Calculated properties

r2SCAN meta-GGA predicts that Mn3Co4Al(101) surface (I4/mmm) (top layer Co, then Al and, on the other side, top layer Mn, then Co, Mn, Co and Mn) has a mean surface energy of 2.65 J/m² and a mean tensile surface stress averaged over directions of -1.1 N/m. r2SCAN meta-GGA gives chalcopyrite MgGeAs2(101) surface (top layer As, then Mg and, on the other side, top layer Mg, then As) a mean surface energy of 0.91 J/m² and a mean tensile surface stress averaged over directions of 2.0 N/m.